According to r2SCAN+D3(BJ), the neutral V_Ag defect in CsAgAu2Se2 (space group C2/m, no. 12) (simulation box of 36 atoms) (remark: doubtful: the moment doesn't fit the electron count, so bands are partly filled on this k-mesh) has a total magnetic moment per cell of 0.670 μB and a largest local spin magnetic moment μ_spin of 0.113 μB.

At the HSE12 level, the Si_Ga defect in In5GaP2As4 (space group P3m1, no. 156) (sublattice concentration 1/4) (remark: doubtful) shows a total magnetic moment per cell of 0.000 μB and a largest local spin magnetic moment μ_spin of 0.000 μB.